Formula & Space group & Functional & Calculated QP gap E$_g$ (G₀W₀, no e–h interaction) [eV] \\
\hline
Na$_2$WO$_4$ (sodium tungstate) & Fd$\bar{3}$m & G0W0@r2SCAN, before the exciton & 7.87 \\
BaNb$_2$O$_6$ (barium metaniobate) & P$\bar{3}$1m & G0W0@r2SCAN, before the exciton & 5.37 \\
Y$_7$As$_3$Se$_6$ & C2/m & G0W0@r2SCAN, before the exciton & 0.94 \\
TiSn$_7$O$_{16}$ & C2 & G0W0@r2SCAN, before the exciton & 4.06 \\
Ca$_3$PbS$_4$ & Cmmm & G0W0@r2SCAN, before the exciton & 3.84 \\
TaBO$_4$ (tantalum borate) & I4$_1$/amd & G0W0@r2SCAN, before the exciton & 5.63 \\
perovskite lanthanum rhodate & - & G0W0@r2SCAN, before the exciton & 1.64 \\
TiV$_2$MoO$_{10}$ & P4/n & G0W0@r2SCAN, before the exciton & 2.67 \\